## AsN (Pca21)
r2SCAN+rVV10 results
net spin moment: 0.00 μB per atom

## LiNaTe (F4̄3m, #216)
r2SCAN meta-GGA results
net spin moment: 0.00 μB per atom

## CdCs₂F₆Hg (Fm3̄m, #225)
r2SCAN meta-GGA results
r2SCAN-calculated ε_inf: 2.69

## NaFe2F6 (P2)
r2SCAN+U results
mass per unit volume: 3.68 g/cm³
energy above the convex hull of competing phases: 13 meV/atom